r²SCAN run on sapphire (Al₂O₃), Au substituting for Al (Au_{Al}), net spin moment: 1 μB for charge +1, 2 μB for charge 0 finished: mass-weighted displacement ΔQ between the charge states (+1/0) = 1.82 amu^½ Å, largest displacement of an atom between the charge states (+1/0) = 0.12 Å
PBEsol on HSE06 geometries run on baddeleyite (ZrO₂), Y–Al defect pair (Y_{Zr}–Al_{Zr}), charge -1, spin 1/2, about C1 symmetry, nucleus: Y with 7 O at 2.16 to 2.57 Å, part of the defect, 2.57 Å from the atom with the most spin (remark: this charge is never the stable one; the isotropic part lacks core polarization) finished: isotropic ⁸⁹Y hyperfine coupling a = -7.88 MHz, axial ⁸⁹Y hyperfine coupling b (A∥ = a + 2b) = -1.93 MHz
HSE run on CuAu-I ordered InGaAs2 in P-4m2, Cr on Ga's site, an ordered alloy, in its lowest form at each charge (remark: not checked against measurements) finished: change in formation energy at a hydrostatic volume change of -1.5% (charge 0) = 2 meV, change in formation energy at a hydrostatic volume change of +1.5% (charge 0) = -3 meV, change in formation energy at -2% biaxial strain in the (001) plane (charge 0) = 93 meV, change in formation energy at +2% biaxial strain in the (001) plane (charge 0) = -98 meV, change in formation energy at -1% strain under uniaxial stress along [100] of the tetragonal cell in the most favourable orientation (charge 0) = -10 meV, change in formation energy at +1% strain under uniaxial stress along [100] of the tetragonal cell in the most favourable orientation (charge 0) = -55 meV
r2SCAN+rVV10 run on initially clean Nb(110) after adsorption of 26.1 O atoms per nm², reaction O(g) → O(surface), 0.92 nm² slab cell (remark: this method missed its lab check; a rebuilt layer, which a real surface needn't reach) finished: mean reaction energy (from zero up to this coverage) = -7.51 eV
r²SCAN run on amorphous oxide of Ga and Zn in the atomic ratio 2:1, O atom (bonded to 2 Ga and 1 Zn; 3.86 Å from the defect) at an O vacancy (charge +2; the missing O was bonded to 2 Ga and 1 Zn; nearest metals Ga at 2.1 Å, Zn at 2.1 Å, Ga at 2.5 Å, Zn at 2.8 Å and Ga at 3.1 Å) (remark: such values missed their lab check; a learned potential made the glass; includes a lasting rearrangement of the glass) finished: quadrupole coupling C_Q of ¹⁷O = 5.35 MHz, field-gradient asymmetry η = 0.27
PW6B95-D3(BJ)//ωB97X-D3(BJ) run on gas-phase ligand exchange Hf(N(CH3)2)3Cp + AlCl3 → Hf(N(CH3)2)2CpCl + Al(N(CH3)2)Cl2 (remark: not checked against measurements) finished: reaction enthalpy at 298 K = -65.9 kJ/mol
HSE06 on r2SCAN geometries run on amorphous indium gallium zinc oxide with an atomic ratio of In:Ga:Zn = 2:3:1, O atom (bonded to 3 In and 1 Zn; 3.33 Å from the defect) at an O vacancy (charge 0; the missing O was bonded to 3 In; nearest metals In at 1.4 Å, In at 2.1 Å, In at 2.2 Å, Ga at 3.1 Å and Zn at 3.3 Å) (remark: such values missed their lab check; a learned potential made the glass) finished: quadrupole coupling C_Q of ¹⁷O = -2.68 MHz
r2SCAN on HSE06 geometries run on InGaZnO₄ in P2/m, vanadium substituting for Ga, Ga and Zn ordered in rows, charge 0, spin 1, about Cs symmetry, nucleus: In with 6 O at 2.15 to 2.21 Å, 3.63 Å from the atom with the most spin, mean of 2 alike finished: quadrupole coupling eQVzz/h of ¹¹⁵In = 143 MHz, net spin on the atom (in its Voronoi cell) = 0.004 electrons
optB88-vdW//rev-vdW-DF2 run on elementary step SiI₂OCH₃* → CH₃O* + SiI₂* over silicon-terminated ZrSi₂(021) indexed with c < a < b (remark: not checked against measurements) finished: reaction energy (each species adsorbed separately) = -0.25 eV
PBEsol on HSE06 geometries run on α-quartz SiO₂, Zr–Zr defect pair (Zr_{Si}–Zr_{Si}), charge +1, spin 1/2, about C1 symmetry, nucleus: O with 2 Zr at 2.10 to 2.17 Å, with the most spin finished: isotropic ¹⁷O hyperfine coupling a = -21.5 MHz, axial ¹⁷O hyperfine coupling b (A∥ = a + 2b) = -105 MHz, quadrupole coupling eQVzz/h of ¹⁷O = -11.9 MHz, net spin on the atom (in its Voronoi cell) = 0.735 electrons
optB88-vdW//rev-vdW-DF2 run on CNH(ads) → CN(ads) + H(ads) on the Pt(111) surface (remark: the same calculation in rev-vdW-DF2 missed its lab check) finished: activation barrier from the adsorbed reactant = 1.19 eV
RPBE//rev-vdW-DF2 run on dissociation of SiH₂Cl₂* into SiH₂Cl* and Cl* on the Si-terminated (112) surface of tetragonal WSi₂ precovered with 8.0 Cl atoms/nm², slab cell with a surface area of 1.24 nm² (remark: the surface itself rearranges; the layer rearranges into a lower form than its reference; the layer has a lower arrangement that the search missed; the barrier may be too high, as the path starts above the reactants' lowest state; counts from the reactant's rearranged layer; the top may be too high, as its layer is in a higher form than the reactant's; may include a further rebuilding of the surface; the reactant is unbound in this method, so this means little) finished: activation barrier from the adsorbed reactant = 3.13 eV
RPBE ΔSCF on r2SCAN+rVV10 geometries run on bare Ru(0001), W atom (in Cl4W; bonded to 4 Cl, and to 3 Ru of the surface) of reacted WCl6 (split into Cl4W (on Ru) and 2 × Cl (on Ru)), coverage 0.99 per nm² (remark: its lab check passed, but had no case like this; its calibration, in a metal, may not carry over; other products may be lower; less sure for a transition metal in a compound) finished: core-level W 4f7/2 binding energy (from the Fermi level, calibrated to one measured line) = 32.16 eV
r2SCAN ΔSCF run on cubic Y2O3 in Ia-3, Bi on Y's site, charge 0, on the Y site with 6 O at 2.28 Å, atom: O with 3 Y at 2.24 to 2.34 Å and 1 Bi at 2.37 Å, 2.4 Å from the defect (remark: such values missed their lab check) finished: core-level O 1s binding-energy shift (relative to the perfect crystal) = -0.06 eV, initial-state part of the O 1s shift (relative to the perfect crystal) = 0.21 eV, final-state (screening) part of the O 1s shift (relative to the perfect crystal) = -0.27 eV
r²SCAN run on InP in F4̄3m, (110) cleavage with H occupying interstitial sites on the fracture plane, H at 2.03 atoms per nm² = 1 per 2 primitive cells of the plane, no net charge, fracture between atomic planes spaced 2.09 Å, In+P-terminated on both sides finished: largest atomic magnetic moment (at a rigid opening of 0.25 Å) = 0.22 μB, largest atomic magnetic moment (at a rigid opening of 0.45 Å) = 0.22 μB, largest atomic magnetic moment (at a rigid opening of 0.61 Å) = 0.22 μB, largest atomic magnetic moment (at a rigid opening of 0.65 Å) = 0.22 μB, largest atomic magnetic moment (at a rigid opening of 0.9 Å) = 0.21 μB, largest atomic magnetic moment (at a rigid opening of 1.4 Å) = 0.19 μB
r2SCAN+rVV10 run on bare p(2×2) reconstruction of Ge(100), dimers buckled, reaction Ti(OiPr)4 → Ti(OiPr)3* + OiPr* (dissociative adsorption), in-plane supercell area 1.28 nm² (remark: crowded by its periodic images) finished: Ti-Ge distance at the transition state (a bond that the reaction forms) = 2.60 Å, O-Ge distance at the transition state (a bond that the reaction forms) = 1.84 Å, Ti-O distance at the transition state (a bond that the reaction breaks) = 2.82 Å, lower bound on the transition state's imaginary frequency = 30 cm-1
HSE06 ΔSCF on r2SCAN+rVV10 geometries run on clean rutile TiO₂(110), Cl atom (in Cl3Ti; bonded to Ti, and to Ti of the surface; one of 2 alike) of the adsorbed product of the step TiCl4 → TiCl3* + Cl*, 0.87 nm⁻² coverage (remark: its lab check passed, but had no case like this; the product may have lower forms) finished: core-level Cl 2p3/2 binding energy (from the vacuum level of the adsorbate-free surface, calibrated to one measured line) = 204.19 eV
r2SCAN+rVV10 run on one S atom on free-standing monolayer h-BN with a six-atom hole (one ring), at its landing spot on the sheet finished: distance from the sheet's mid-plane = 0.00 Å, Bader charge of S = -0.24 e, magnetic moment in the PAW sphere of S = 0.00 μB, shortest distance from the guest S to the sheet's N = 1.79 Å, shortest distance from the guest S to the sheet's B = 1.88 Å, largest displacement of an atom of the sheet = 0.36 Å
rev-vdW-DF2 run on solid Fe(C10H16NO)(C5H5) (C10H16NO has SMILES CC([c-]1ccc(CO)c1)N(C)C), P212121 molecular crystal, primitive cell of 4 formula units (remark: this method missed its lab check on differences between like compounds; this functional's sublimation energies depend on the pseudopotentials) finished: static sublimation energy (no vibrations) = 142.4 kJ/mol, sublimation enthalpy at 298 K (estimated as the static energy minus 2RT) = 137.4 kJ/mol, energy to separate the crystal into unrelaxed molecules = 149.0 kJ/mol, energy change of a free molecule on relaxing from its shape in the crystal = -6.6 kJ/mol
RPBE ΔSCF on r2SCAN+rVV10 geometries run on bare Co(0001) surface, Al atom (in CH3Al; bonded to C, and to 3 Co of the surface) of reacted AlMeCl2 (split into CH3Al (on Co) and 2 × Cl (on Co)), 1.19 nm⁻² coverage (remark: not checked against measurements; other products may be lower) finished: core-level Al 2p3/2 binding-energy shift (relative to Al bonded to C and 2 Cl in gaseous AlMeCl2, after adding the adsorbate-free surface's work function) = -4.08 eV
HSE06-D3(BJ)//r2SCAN+rVV10 run on Si(110), with one H on each top Si atom, etch step (*Si)SiF3 → *SiF + SiF2(g) (SiF2 leaving; once the site has reacted with 2 HF), 1.25 nm² cell (remark: not checked against measurements; may include the relief of strain in an etched pit) finished: reaction energy (to the adsorbed products, before desorption) = 0.75 eV
TASK run on nitrogen-vacancy–fluorine complex near the interface of Si₃N₄-capped polar Al₀.₂₅Ga₀.₇₅N, interface 1: metal-face Al₀.₂₅Ga₀.₇₅N(0001)/Si₃N₄, 3.9 Å into Al₀.₂₅Ga₀.₇₅N (remark: one site in one model; a metastable level in HSE06; the same calculation in HSE06 missed its lab check) finished: transition level above valence band of Al0.25Ga0.75N (+2/+1) = 2.62 eV, transition level above valence band of Al0.25Ga0.75N (+1/0) = 2.15 eV
ωB97M-V on a saddle from the learned potential OrbMol-v2 run on vapor-phase oxidative addition (OA) step Ni(PF₃)₃ + CH₄ → NiH(CH₃)(PF₃)₃ (remark: not checked against measurements; DFT didn't confirm this saddle) finished: transition-state electronic energy relative to the separated reactants (singlet path) = 116.9 kJ/mol
RPBE ΔSCF on r2SCAN+rVV10 geometries run on bare W(110) surface, C atom (bonded to 2 H, N and C; one of 3 alike) of intact adsorbed Hf(NEtMe)4, 0.67 nm⁻² coverage (remark: not checked against measurements) finished: core-level C 1s binding-energy shift (relative to C bonded to 2 H, N and C in gaseous Hf(NEtMe)4, after adding the adsorbate-free surface's work function) = -0.47 eV